## 3C-silicon carbide [F$\bar{4}$3m, #216], Pd interstitial (Pd$_{\mathrm{i}}$)
r2SCAN with HSE06 band edges results
remark: further charges may be stable
transition level ε(+2/+1) measured from the VBM: 0.35 eV
transition level ε(+2/+1) measured down from the CBM: 1.88 eV
transition level ε(+1/0) measured from the VBM: 1.13 eV
transition level ε(+1/0) measured down from the CBM: 1.10 eV

## Ag$_{2}$CaSr$_{2}$(1 0 0) surface [P4/mbm, #127], outermost layer a half layer of Ca, subsurface Ag
r2SCAN results
surface energy σ: 0.57 J/m²

## NiSi [Pmmn], (010) surface, ending in NiSi over NiSi
r2SCAN results
surface energy σ: 1.75 J/m²

## dimolybdenum nitride [I4$_{1}$/amd, #141], dilute W impurity
r2SCAN results
remark: it replaces Mo
solution energy E$_{sol}$ at solute saturation: 0.24 eV
ΔV: 0.3 Å³ per solute atom

## BaGeO$_{6}$Te [P312, #149], O self-interstitial (O$_{\mathrm{i}}$)
r2SCAN with HSE06 band edges results
number of singly occupied orbitals in the +2 charge state: 2
number of singly occupied orbitals in the +1 charge state: 1
number of singly occupied orbitals in the 0 charge state: 0.00
number of singly occupied orbitals in the -1 charge state: 1

## Bi$_{3}$SbSe$_{6}$ [P2$_{1}$/m, #11]
r2SCAN+rVV10 results
volume per atom: 29.2 Å3/atom

## ordered Mg$_{0.5}$Cd$_{0.5}$O [R$\bar{3}$m, #166], neutral vacancy on the O sublattice (V$_{\mathrm{O}}$), at the O-rich extreme
r2SCAN results
E$_{f}$: 4.32 eV

## PTe$_{5}$Y$_{5}$(0 0 1) surface [C2/m, #12], outermost layer a half layer of Te, subsurface Te and Y
r2SCAN+rVV10 results
surface energy σ: 0.72 J/m²

## In3AlAs4 [P-43m], Mg on In's site
r2SCAN+rVV10 with HSE06 band edges results
transition level ε(0/−1) measured from the VBM: 0.04 eV
transition level ε(0/−1) measured down from the CBM: 0.99 eV

## calcium pyrotantalate(0 1 0) surface [Cmc2$_{1}$, #36], outermost layer CaO, subsurface O, from the bulk band edges
r2SCAN results
E$_{vac}$ − E$_{VBM}$: 6.81 eV

## trimanganese silicide(1 0 0) surface [Pmmn, #59], outermost layer Mn$_{3}$Si, subsurface Mn$_{3}$Si
r2SCAN results
site-projected magnetic moment of the outermost Mn atoms: 3.58 μB

## Ag$_{5}$S$_{6}$Sr$_{2}$Y [C2/m, #12], Zr at the Y position (Zr$_{\mathrm{Y}}$)
r2SCAN with HSE06 band edges results
remark: further charges may be stable
emission linewidth at 300 K for hole capture by the 0 charge state: 0.35 eV